Crystal  Symmetry  Case  Functional  Formation energy [eV]
orthorhombic Li2PtH2  Immm  neutral hydrogen vacancy, hydrogen chemical potential at its upper limit  DFT-r2SCAN  1.33
hexagonal Pr3UO6Cl3  P63/m  neutral oxygen vacancy, oxygen chemical potential at its upper limit  DFT-r2SCAN  3.79
monoclinic SrAl4O7  C2/c  neutral strontium vacancy, strontium chemical potential at its upper limit  DFT-r2SCAN  10.68
orthorhombic Sr2BN2Cl  Pnma  neutral boron vacancy, boron chemical potential at its upper limit  DFT-r2SCAN  5.04
cubic Pr3Au3Bi4  I-43d  neutral praseodymium vacancy, praseodymium chemical potential at its upper limit  r²SCAN+rVV10  4.72
orthorhombic Y3WB7  Cmcm  neutral boron vacancy, 4c position, (x, y, z) = (0, 0.46, 0.25), boron-rich environment  DFT-r2SCAN  2.42
Y3MoO6  R-3  neutral O vacancy, site 18f at 0.03 0.21 0.4, O-rich  r²SCAN+U  6.43
chalcopyrite In0.5Al0.5As  -  neutral aluminum vacancy, aluminum chemical potential at its upper limit  r²SCAN+rVV10  4.47
cubic BaSnO3  Pm-3m  neutral oxygen vacancy, oxygen chemical potential at its upper limit  DFT-r2SCAN  4.41
LaRhSi2  Cmcm  neutral Si vacancy, site 4c at 0 0.46 0.25, Si-rich  DFT-r2SCAN  1.60
hexagonal GaTe  P63/mmc  neutral gallium vacancy, gallium chemical potential at its upper limit  r²SCAN+rVV10  1.72
Ti4Ga5Al  P4/m  neutral Ti vacancy, Ti-rich  DFT-r2SCAN  2.05
hexagonal ScCrC2  P63/mmc  neutral carbon vacancy, carbon chemical potential at its upper limit  DFT-r2SCAN  0.97
L12 TiIr3  Pm-3m  neutral Ti vacancy, Ti-rich  DFT-r2SCAN  5.85
Hg3(BO3)2  R-3c  neutral Hg vacancy, Hg-rich  r²SCAN+rVV10  3.98
SrSc2S4  Pnma  neutral Sr vacancy, Sr-rich  DFT-r2SCAN  6.91
beta-AgGaO2  -  neutral oxygen vacancy, lattice site 4a (0.12 0.17 0.43), μ_O at the O-rich limit  DFT-r2SCAN  3.05
triclinic BaCoP2O7  P-1  neutral barium vacancy, barium chemical potential at its upper limit  r²SCAN+U  10.64
anti-CdI2-type Ag2F  -  neutral silver vacancy, silver chemical potential at its upper limit  DFT-r2SCAN  0.68
tetragonal Cr3GaN  P-4m2  neutral nitrogen vacancy, nitrogen chemical potential at its upper limit  DFT-r2SCAN  2.36
triclinic BaIrO5  P-1  neutral barium vacancy, barium chemical potential at its upper limit  DFT-r2SCAN  8.78
LaCu3Ru4O12  Im-3  neutral Cu vacancy, Cu-rich  DFT-r2SCAN  1.03
Gd2ReO5  P4/n  neutral Re vacancy, site 2c at 0.25 0.25 0.54, Re-rich  DFT-r2SCAN  4.60
eta-Ti3NiAl2N  -  neutral aluminum vacancy, aluminum chemical potential at its upper limit  DFT-r2SCAN  3.24
monoclinic Ba2Cu2O3  C2/m  neutral oxygen vacancy, lattice site 2a (0 0 0), μ_O at the O-rich limit  DFT-r2SCAN  4.48
cubic Mn2VGa  Fm-3m  neutral vanadium vacancy, vanadium chemical potential at its upper limit  DFT-r2SCAN  1.60
trigonal CrSe2  P-3m1  neutral chromium vacancy, chromium chemical potential at its upper limit  r²SCAN+rVV10  4.26
triclinic MgS2O7  P-1  neutral sulfur vacancy, 2i site at (0.0, 0.64, 0.27), S-rich conditions  DFT-r2SCAN  8.18
Sn3(PO4)F3  R3  neutral O vacancy, site 9b at 0.09 0.94 0.94, O-rich  DFT-r2SCAN  4.33
hexagonal Y3PtIn3Sn2  P-62m  neutral yttrium vacancy, yttrium chemical potential at its upper limit  DFT-r2SCAN  2.01
tetragonal PrAg2Ge2  I4/mmm  neutral praseodymium vacancy, praseodymium chemical potential at its upper limit  DFT-r2SCAN  4.12
tetragonal SrNi2P2  I4/mmm  neutral phosphorus vacancy, phosphorus chemical potential at its upper limit  DFT-r2SCAN  2.13